Task: estimate the LAK on r2SCAN geometries result for Ce-doped In2O3 (Ia-3, 9.5×10²⁰ cm⁻³, 3.12% of In sites substituted) (ordered neutral dopants, site CN = 6 (O neighbors), undoped-host lattice (r2SCAN), site sym. 2, w/o SOC) (remark: not checked against measurements; another form is close in energy, and other methods may prefer it; dopant states pin the Fermi level, so the carrier count is an estimate).
Answer: magnetic moment per dopant 0.55 μB, magnetic moment on Ce 0.61 μB and magnetic moment on Ce's neighbors -0.05 μB

Task: estimate the LAK result for hydrogen on the oxygen site in an amorphous HfO2/amorphous SiO2 stack between TiN(001) electrodes with 1.7 excess oxygen atoms per nm² (z = 2.1 Å from the electrode's outer plane, interface 2 (with amorphous SiO2), 1 Si + 1 Ti coordination, 8.6×10¹³ cm⁻²) (remark: one site in one model).
Answer: number of Bader electrons that the electrode gains from the defect 0.53 and Bader charge of the H atom -0.75 e

Q: What does r2SCAN on HSE06 geometries give for a complex of interstitial hydrogen and substitutional vanadium on the silicon site in 4H-SiC (4H polytype, charge 0, spin 1, on the quasi-cubic site of Si, about Cs symmetry, nucleus: C with 3 Si at 1.84 to 1.85 Å and 1 V at 2.00 Å, 2.0 Å from the atom with the most spin)?
A: The net spin on the atom (in its Voronoi cell) is 0.001 electrons.

Task: estimate the DFT-r2SCAN result for an La atom inserted into amorphous W64B20N16 (initial guess: largest voids, structure relaxed, mean across sites) (remark: this method missed its lab check; a learned potential made the glass; some hops don't start from their lowest state; single hops understate the barrier to diffusion).
Answer: barrier of the easiest single hop 2.14 eV and solution energy at the easiest hop's saddle (against bulk La) 3.29 eV

Q: What does HSE06 on r2SCAN geometries give for AlAs (F-43m) with S on 1.56% of the As sites (3.4×10²⁰ cm⁻³) (periodic array of neutral dopants, at the undoped r2SCAN lattice, no spin-orbit coupling) (remark: not checked against measurements)?
A: The shift on doping of the lowest level into which the conduction band edge splits is -0.087 eV, the spectral weight of the lowest level into which the conduction band edge splits is 31 %, the shift on doping of the second-lowest level into which the conduction band edge splits is -0.026 eV and the spectral weight of the second-lowest level into which the conduction band edge splits is 66 %.

Task: estimate the r2SCAN+rVV10 result for the band of the Ga-O stretch of OH bonded to Ga and Hf (mixed with the Hf-O stretch of OH bonded to Ga and Hf; one mode per cell) at the reacting site after the step O-HfCl3* + H2O → O-HfCl2(OH)* + HCl (earlier: HfCl4 binds at O-H and loses Cl as HCl) on amorphous InGaZnO4 with 6.9 OH per nm² (1.2 nm² cell) (remark: not checked against measurements; one small patch, and a learned potential made the glass; other bonds also changed, which the equation doesn't show; the product may have lower forms; less sure, as it couples to atoms that were held).
Answer: infrared intensity (per cell, field normal to the surface) 3.2 km/mol

Q: What does DFT-PBEsol give for Ni_4 on clean RuO2(110) (energetically preferred 3D or upright adsorption geometry) (remark: the slab's magnetism may be an artefact)?
A: The shortest Ni-Ni distance within the cluster is 2.22 Å, the shortest distance to a surface O atom is 1.82 Å, the net Bader charge on the cluster is 1.26 e, the net Hirshfeld spin moment on the cluster is 3.1 μB and the adhesion energy against the free cluster frozen in this shape (positive if bound) is 7.72 eV.

Q: What does DFT-r2SCAN give for interfacial Re at coincident Mo(110)/Ti(0001) (most stable site, one solute atom per 1.05 nm², matched at 15:14 surface cells, rotated by 0.4°, Ti strained by 1.4% and -0.6%) (remark: an idealized interface, with no sites tried inside the Ti; the partner has distorted; a lower, rearranged form isn't counted)?
A: The shortest Re-Ti distance from the solute is 2.53 Å, the shortest Re-Mo distance from the solute is 2.66 Å and the Voronoi volume of the Re solute is 15.0 Å³.

Task: estimate the RPBE//r2SCAN+rVV10 result for the removal of one surface atom as InCl3(g) on HCl/InP(110) (6.1 molecules nm⁻² adsorbed on the clean surface) (cell area 1.47 nm²) (remark: not checked against measurements; a rebuilt layer, which a real surface needn't reach; an upper bound).
Answer: removal energy (at the easiest site found, with any ligands taken from the surface) 0.63 eV

Q: What does RPBE ΔSCF on r2SCAN+rVV10 geometries give for a C atom (bonded to 3 H and Pt; C-Pt 2.12 Å) of intact adsorbed Pt(MeCp)Me3 on bare cubic TaN(100), distorted (coverage 0.65 per nm²) (remark: its lab check passed, but had no case like this; the thin slab distorts; the surface is metastable, as it has a lower form; partly dissociated, with a bond stretched by over 18%; the slab is probably too thin, so it may be 0.4 eV off)?
A: The core-level C 1s binding energy (from the Fermi level, calibrated to one measured line) is 283.86 eV.

Task: estimate the r2SCAN ΔSCF on r2SCAN+rVV10 geometries result for a surface Cl atom (bonded to Ge, and to Ga of the adsorbate; 0.2 Å above the adsorbate-free surface's top heavy atom) beside reacted GaMe3 (split into C2H6ClGa (with Cl from the slab, on Cl) and CH3 (on Ge)) on (100)-oriented Si0.5Ge0.5 in the 2×1 dimer reconstruction with one chemisorbed Cl at every dimer atom (adsorbate coverage of 0.82 per nm²) (remark: its lab check passed, but had no case like this; one random arrangement of the alloy; other products may be lower).
Answer: core-level Cl 2p3/2 binding energy (from the vacuum level of the adsorbate-free surface, calibrated to one measured line) 204.78 eV

Task: estimate the r2SCAN on HSE06 geometries result for the sulfur-germanium pair (S_C–Ge_C) in C (Fd-3m) (charge -1, spin 1/2, about Cs symmetry, nucleus: C with 4 C at 1.53 to 1.59 Å, 4.56 Å from the atom with the most spin) (remark: in a test radical the isotropic part was over 25% off the all-electron value).
Answer: isotropic ¹³C hyperfine coupling a 59.4 MHz and axial ¹³C hyperfine coupling b (A∥ = a + 2b) -0.37 MHz